compound & case & method & remark & result \\
\hline
α-cristobalite SiO$_2$(101) surface with 4.9 single silanol groups per nm² & band of the bend of OH bonded to Hf and Si (the lower in wavenumber of 2 such; one mode per cell) at the reacting site before the step Hf-O-H* + SiCl4 → Hf-O-SiCl3* + HCl (earlier: HfCl4 binds at O-H and loses Cl as HCl, then H2O replaces the grafted group's Cl with OH, releasing HCl (three times)), 1.6 nm² surface cell & rev-vdW-DF2 & such values missed their lab check in r2SCAN+rVV10; less sure, as it couples to atoms that were held & wave number (harmonic) 499 cm^-1 \\
H-terminated Si(001)-(2×1) & band of the Ge-H stretch of GeH bonded to Ge and two Si (2 modes per cell) at the reacting site before the step BH3(g) + H* → BH2* + H2(g) (at a surface Ge atom next to Ge), 2.4 nm² surface cell & DFT-PBEsol & - & mean harmonic wavenumber weighted by IR intensity 2013 cm^-1 \\